{"formula": "the reaction SiIN(C(CH3)(NCH3))(CH3)* → Me-amd* + SiI* on Si-terminated MnP-type RhSi(011) (axes b < a < c)", "case": "Me-amd: N,N'-dimethylacetamidinate", "xc": "r2SCAN+rVV10//rev-vdW-DF2", "remark": "not checked against measurements", "reaction energy (each species adsorbed separately) [eV]": 0.50}